Calculated properties

a mean-field microkinetic model on rev-vdW-DF2 (worse than guessing on published processes) gives thermal ALD of W on W(110) from WH2Cp2, then chd (doses: 10 Pa for 2 s then 100 Pa for 10 s, with 5 s purges, chd: 1,3-cyclohexadiene) (remark: this model missed its lab check; the precursor already loosens a ligand as it lands; the model has no sink for the precursor's carbon, so any that stays limits growth; no growth of W, with solid C favoured; that may be false, as this functional puts deposition too far uphill) a net areal density of W atoms added per cycle at 200 °C of 0.00 atoms/nm², a net areal density of W atoms added per cycle at 300 °C of 0.00 atoms/nm² and a net areal density of W atoms added per cycle at 400 °C of 0.00 atoms/nm².